PBEsol on HSE06 geometries gives a Li_Al-Ge_Al pair in wurtzite AlN (charge +1, spin 1, about C1 symmetry, nucleus: Li with 4 N at 1.90 to 2.30 Å, part of the defect, 2.17 Å from the atom with the most spin) (remark: the ground state is unsure) a contact hyperfine coupling to the lithium-7 nucleus of -5.12 MHz, an anisotropic ⁷Li hyperfine constant b (A∥ = a + 2b) of -1.11 MHz, a ⁷Li quadrupolar coupling constant CQ of 0.30 MHz and an integrated spin magnetization in the atom's Voronoi volume of 0.063 electrons.
PBEsol on HSE06 geometries gives Li on Zn's site next to Li on Zn's site in wurtzite ZnO (P63mc) (charge -1, spin 1/2, about C1 symmetry, nucleus: Li with 3 O at 1.88 to 1.90 Å, part of the defect, 2.49 Å from the atom with the most spin) a contact hyperfine coupling to the lithium-7 nucleus of -1.97 MHz, an anisotropic ⁷Li hyperfine constant b (A∥ = a + 2b) of 1.02 MHz, a ⁷Li quadrupolar coupling constant CQ of -0.29 MHz and an integrated spin magnetization in the atom's Voronoi volume of 0.003 electrons.
DD-PBE0 on HSE06 geometries predicts that Li on Ga's site next to S on O's site in beta-Ga2O3 (C2/m) (charge -1, spin 1/2, on the Ga site with 4 O at a mean 1.84 Å and the O site with 3 Ga at a mean 1.91 Å, about Cs symmetry, nucleus: Li with 3 O at 1.82 to 1.83 Å and 1 S at 2.37 Å, part of the defect, 2.37 Å from the atom with the most spin) (remark: this charge is never the stable one) has a contact hyperfine coupling to the lithium-7 nucleus of -2.08 MHz, an anisotropic ⁷Li hyperfine constant b (A∥ = a + 2b) of 1.71 MHz, a ⁷Li quadrupolar coupling constant CQ of -0.38 MHz and an integrated spin magnetization in the atom's Voronoi volume of 0.010 electrons.
r2SCAN on HSE06 geometries predicts that a Li_i-Li_Ga pair in hexagonal GaN (charge 0, spin 1/2, about Cs symmetry, nucleus: Li with 3 N at 1.96 to 2.05 Å, 1 Li at 2.03 Å and 4 Ga at 2.43 to 2.62 Å, part of the defect, 1.96 Å from the atom with the most spin) has a contact hyperfine coupling to the lithium-7 nucleus of 5.46 MHz, an anisotropic ⁷Li hyperfine constant b (A∥ = a + 2b) of 3.39 MHz, a ⁷Li quadrupolar coupling constant CQ of -0.28 MHz and an integrated spin magnetization in the atom's Voronoi volume of 0.022 electrons.